Calculations on orthorhombic tungsten(IV) telluride with hybrid DFT (HSE06) yield a W spin moment of 0.00 μB.
Calculations on monoclinic WO2 [P21/c] with BLYP yield a W spin moment of 0.00 μB.